Simulation summary

| formula | symmetry | theory | remark | magnetic moment per atom [Bohr magnetons per atom] |
|---|---|---|---|---|
| LaTe | #187 | r²SCAN | the magnetic order is undecided | 0.45 |
| AgMgF5 | #74 | r²SCAN | - | 0.00 |
| PtSnS4 | #166 | r2SCAN+rVV10 | - | 0.00 |
| RuBe2Al4 | #65 | GGA-PBEsol | - | 0.00 |
| AgGaAl4 | Cmcm | optB86b-vdW | - | 0.00 |
| BiC2H2TeCl | #143 | rev-vdW-DF2 | - | 0.00 |
| TiVO3 | #148 | r2SCANh | - | 0.00 |
| BaCoN | Cmcm | r²SCAN | - | 0.00 |